Calculated properties

| formula | symmetry | system | method | remark | result |
|---|---|---|---|---|---|
| BaCl3Rb | R-3 | on the lattice of RbPbCl3 | evGW0@r²SCAN | - | calculated smallest direct gap 8.274 eV |
| Fe2NiPtSn4Ta4 | I-4 | - | DFT-HSE06 | - | calculated smallest direct gap 1.554 eV; shear modulus (Hill average) 88.92 GPa; Young's modulus (Hill average) 229.7 GPa; elastic constant C11 313.8 GPa; elastic constant C12 118.2 GPa; elastic constant C13 116.7 GPa |
| Al4GaInP2Sb4 | Cm | - | DFT-HSE06 | - | calculated smallest direct gap 0.780 eV |
| magnesium carbodiimide (MgCN2) | R-3m | -3% uniaxial strain along [0001] | DFT-HSE06 | - | calculated smallest direct gap 5.712 eV; hole mass (harmonic mean over directions) 1.100 m_e; energy relative to the unstrained cell 11.02 meV/atom; uniaxial stress, positive in tension -10.56 GPa |
| O6Pt2Sn | C2/m | - | DFT (LDA) | - | calculated smallest direct gap 1.774 eV |
| BMg2N3Zn | P63/mmc | -0.75% biaxial strain in the (0001) plane | DFT-HSE06 | - | calculated smallest direct gap 2.136 eV; hole mass (harmonic mean over directions) 0.512 m_e; energy relative to the unstrained cell 1.071 meV/atom; mean in-plane stress, positive in tension -1.980 GPa |
| SrYAgSe3 | Cmcm | +0.5% biaxial strain in the (100) plane | r²SCAN+rVV10 | - | calculated smallest direct gap 1.954 eV |
| Cd2Zn4Se3S3 | P1 | - | DFT-HSE06 | - | calculated smallest direct gap 2.341 eV |
| C22H18Cl2N2Pd | P-1 | at 6 GPa | MN15 | - | calculated smallest direct gap 5.360 eV |
| BF15O3Te3 | P63/m | - | HSE06+D3 | - | calculated smallest direct gap 6.495 eV |
| C10H6P4O4 | Fmmm | - | HSE06+D3(BJ) | - | calculated smallest direct gap 0.650 eV; hole mass (harmonic mean over directions) 0.253 m_e |
| Cd2HgZn2Te5 | I-4m2 | - | DFT-PBEsol | - | calculated smallest direct gap 0.461 eV |
| Cu2InS4Sc | P2221 | - | DFT-HSE06 | - | calculated smallest direct gap 2.163 eV |
| Ba2Br2MgS2 | I4/mmm | +3.6% biaxial strain in the (001) plane | DFT-HSE06 | - | calculated smallest direct gap 3.929 eV; energy relative to the unstrained cell 18.02 meV/atom; mean in-plane stress, positive in tension 2.606 GPa |
| BiCl6Na | R-3m | - | DFT-HSE06 | - | calculated smallest direct gap 1.862 eV |
| ordered Cs0.5Rb1.5Cd2OTe2 | P1 | - | HSE12s | - | calculated smallest direct gap 2.367 eV |
| tungsten sulfide tetrabromide (WSBr4) | P-1 | at 0.5 GPa | HSE06+D3 | - | calculated smallest direct gap 2.318 eV |
| AsCa | P-62m | +1% uniaxial strain along [0001], other dimensions held | DFT-HSE06 | - | calculated smallest direct gap 1.510 eV |
| CaO8Rb2Se2 | R-3m | on the lattice of Rb2PbSe2O8 | evGW0@r²SCAN | - | calculated smallest direct gap 7.614 eV |
| AgFRaS | P4/nmm | +3% uniaxial strain along [001] | WC | - | calculated smallest direct gap 1.035 eV |
| Cd2OSe | P-4m2 | - | HISS | - | calculated smallest direct gap 1.372 eV; shear modulus (Hill average) 18.89 GPa; Young's modulus (Hill average) 52.34 GPa; elastic constant C11 122.5 GPa; elastic constant C12 71.45 GPa; elastic constant C13 67.84 GPa |
| MoO6Pb2Zn | I4/m | - | DFT-HSE06 | - | calculated smallest direct gap 3.310 eV |
| ordered ZnInAsSe0.5S0.5 | Pm | +3.38% shear strain between [100] and [010] | PBE0 | - | calculated smallest direct gap 1.495 eV; median energy of the optical transitions 5.854 eV |
| ordered Al0.8Ga0.2P0.6As0.4 | Cm | - | GW (G0W0@r²SCAN) | - | calculated smallest direct gap 1.969 eV |
| ordered NaAl0.5Ga0.5S0.5Se1.5 | P1 | - | MS2 | - | calculated smallest direct gap 3.043 eV |
| SiGe | P-4m2 | +1.5% biaxial strain in the (100) plane, other dimensions held | r²SCAN-L | - | calculated smallest direct gap 0.679 eV |
| Rb4SiO4 | P-1 | -2% uniaxial strain along [100] | HSE06@PBE | - | calculated smallest direct gap 4.436 eV |
| OSb2Yb4 | I4/mmm | - | PBE0 | 4f levels left out | calculated smallest direct gap 2.138 eV; median energy of the optical transitions 5.107 eV |
| AuO7S2Ta | Cmcm | - | GW (G0W0@PBE) | - | calculated smallest direct gap 3.159 eV; median energy of the optical transitions 9.351 eV |
| Al3As3BSb | Amm2 | - | DFT-HSE06 | - | calculated smallest direct gap 1.437 eV |
| CsInBiH | P3m1 | +2% biaxial strain in the (0001) plane | DFT-HSE06 | doubtful | calculated smallest direct gap 0.372 eV |
| copper(I) dicyanamide (CuC2N3) | Pnma | at 12 GPa | DFT-HSE06 | - | calculated smallest direct gap 3.465 eV |